DFT results

Formula	Symmetry	System	Functional	Remark	Indium-115 quadrupole coupling constant eQV_zz/h [MHz]	Atomic spin population (Voronoi partitioning) [electrons]
bixbyite In2O3	Ia-3	S on O's site, charge +3, spin 1/2, about C1 symmetry, nucleus: In with 6 O at 2.11 to 2.22 Å, 4.84 Å from the atom with the most spin	DD-PBE0 on HSE06 geometries	this charge is never the stable one	-109	0.001
InGaZnO4	P2/m	Li on Zn's site next to N on O's site, Ga and Zn ordered in rows, charge -1, spin 1/2, on the O site with 2 Ga and 2 Zn at a mean 2.03 Å, about Cs symmetry, nucleus: In with 6 O at 2.15 to 2.22 Å, 3.14 Å from the atom with the most spin	DD-PBE0 on HSE06 geometries	-	151	-0.001